tetragonal YSi₂, -1.5% uniaxial strain parallel to [100] by PET-OMat-S (machine-learned potential) => strain energy 0.509 meV per atom, axial stress under uniaxial loading (tensile positive) -0.659 GPa
rutile VO₂ (P4₂/mnm), under 2.5 GPa by HSE12s => highest spin moment of any atom 0.881 μ_B
BaSrWAlO₆ (F4̄3m) by DFT-LDA => D(E) averaged from about 0.4 eV below to about 0.4 eV above EF 0.402 states/eV per atom, maximum zone-centre phonon frequency ω_max of the modelled cell 836.1 cm-1, energy of mixing ΔE_mix (reference states: Ba₂WAlO₆ and Sr₂WAlO₆, both in space group Fm3̄m) 8.598 meV per atom
rock-salt CaO (Fm-3m), +3.6% shear strain between [110] and [001] by DFT (PBEsol) => static εr 16; vs lab value: unstrained CaO (NaCl type, Fm-3m): static permittivity 11.8
MgPO₃ (R3̄) by DFT-LDA => orientationally averaged effective hole mass (harmonic average) 2.694 m_0
Fe₃Al₂Si (P4/mmm) by r2SCAN meta-GGA => D_calc 6.013 g/cm^3, average nearest-neighbour interatomic distance 2.427 Å, lattice constant a 2.764 Å, unit cell dimension c 9.023 Å, average distance from the Fe site to its first coordination shell 2.584 Å
Al₂NP (Cm), -2% uniaxial strain parallel to [100] by HSE06 hybrid DFT => calculated lowest direct band-gap energy E_dir 1.008 eV
ordered NbAs₀.₂₅P₀.₇₅ (C2), under biaxial strain of -1.5% in the (001) plane by DFT (PBEsol) => atomic volume 16 Å³/atom
ZnLaScCd (F4̄3m) by DFT (PBEsol) => C44 31.77 GPa, Poisson's ratio νH in the Hill approximation 0.343, polycrystalline longitudinal elastic wave velocity vl 3.776 km s⁻¹, vt (polycrystal) 1.845 km s⁻¹, θD^el 214.9 K
Pb₃Sn₂SeTe₄ (R3̄m), under biaxial strain of +1.6% in the (112̄0) plane by HSE06 hybrid DFT => calculated lowest direct band-gap energy E_dir 0.704 eV, strain energy 4.464 meV per atom, mean biaxial stress (tension positive) 1.335 GPa
Hf₂Mo (Cmcm), +2% [010] uniaxial strain, lateral dimensions fixed by DFT (PBEsol) => wavenumber of the lowest-lying optical phonon at the Brillouin zone centre (negative if imaginary) 73.08 cm-1
ordered Cd₀.₅Hg₀.₂₅Zn₀.₂₅Se (P4̄m2) by GAM => atomic volume 30 Å³/atom
TmBi₂O₄Br (P4/mmm), under biaxial strain of -1.5% in the (001) plane by PBEsol+U (remark: doubtful: the run may have ended in a false, metastable or unconverged electronic or spin state) => D(E) averaged from about 0.2 eV below to about 0.2 eV above EF 0.596 states/eV per atom, spin polarization near EF -92.00 %, highest spin moment of any atom 1.823 μ_B
Sn₂WS₅Se (P3m1) by rVV10 => wavenumber of the lowest-lying optical phonon at the Brillouin zone centre (negative if imaginary) 22.20 cm-1
Ti₃ZnGa₃Ge₂ (P6̄2m) by DFT (PBEsol) (remark: without LO-TO splitting) => highest optical phonon frequency at Γ 259 cm-1
ordered SnS₀.₄Se₀.₂Te₀.₄ (C2/m) by r2SCAN meta-GGA => formation enthalpy -0.3 eV atom⁻¹
Ag3NbS2TeSe (Cm), +2% biaxial strain in the (001) plane by HSE06 hybrid DFT => calculated lowest direct band-gap energy E_dir 2.545 eV
Sr₃PbO₄ (Amm2), under biaxial strain of +3% in the (100) plane by r2SCAN meta-GGA => wavenumber of the lowest-lying optical phonon at the Brillouin zone centre (negative if imaginary) -98.32 cm-1, average ε∞ 4.686, direction-averaged n(0) 2.165
SrGa₄ (I4/mmm) by rev-vdW-DF2 => D(E) averaged from about 0.2 eV below to about 0.2 eV above EF 0.211 states/eV per atom
RbHS (Cmcm), at 3 GPa, started as Ama2 by DFT (PBEsol) (remark: without LO-TO splitting) => highest optical phonon frequency at Γ 2534 cm-1
TaNbAg (P4/nmm) by SG4 => formation enthalpy 0.1 eV atom⁻¹
MgBe₅S₂Te₄ (P3m1), -3% uniaxial strain parallel to [0001] by PBEsol+D3(BJ) => calculated band gap Eg 0.4 eV
Cu2CdSnSeTe3 (Cm), -3% uniaxial strain along [010] by MACE-MPA-0 (machine-learned potential) (remark: without LO-TO splitting) => highest optical phonon frequency at Γ 186 cm-1
ScY₃Ga₂N₆ (P3m1) by MACE-MPA-0+D3(BJ) (machine-learned potential) => formation enthalpy -1.2 eV atom⁻¹